{"compound": "K3Cu2NiF9", "space_group": "C2", "method": "r2SCAN+U", "mean K Bader volume [Å3]": 17.4, "mean Cu Bader volume [Å3]": 8.6, "mean Ni Bader volume [Å3]": 8.5, "mean F Bader volume [Å3]": 13.2}
{"compound": "FeCaP2O7", "space_group": "P21/c", "method": "r2SCAN+U", "mean Ca Bader volume [Å3]": 12.0, "mean Fe Bader volume [Å3]": 10.1, "mean P Bader volume [Å3]": 2.8, "mean O Bader volume [Å3]": 14.7}
{"compound": "AlW5", "space_group": "Cmmm", "method": "r2SCAN", "mean W Bader volume [Å3]": 17.3, "mean Al Bader volume [Å3]": 7.6}
{"compound": "RuMn2Ti3", "space_group": "P4/mmm", "method": "r2SCAN", "mean Ti Bader volume [Å3]": 10.1, "mean Mn Bader volume [Å3]": 16.9, "mean Ru Bader volume [Å3]": 20.1}
{"compound": "Nb9VO25", "space_group": "I-4", "method": "r2SCAN", "mean Nb Bader volume [Å3]": 9.3, "mean V Bader volume [Å3]": 7.3, "mean O Bader volume [Å3]": 15.0}
{"compound": "GaIrY", "space_group": "Pnma", "method": "r2SCAN", "mean Y Bader volume [Å3]": 14.6, "mean Ir Bader volume [Å3]": 26.7, "mean Ga Bader volume [Å3]": 15.5}
{"compound": "In3Co2Y3", "space_group": "C2/m", "method": "r2SCAN", "mean Y Bader volume [Å3]": 17.8, "mean Co Bader volume [Å3]": 18.9, "mean In Bader volume [Å3]": 30.3}
{"compound": "NiLaSiH", "space_group": "P4/nmm", "method": "r2SCAN", "mean La Bader volume [Å3]": 21.4, "mean Ni Bader volume [Å3]": 14.3, "mean Si Bader volume [Å3]": 19.5, "mean H Bader volume [Å3]": 9.2}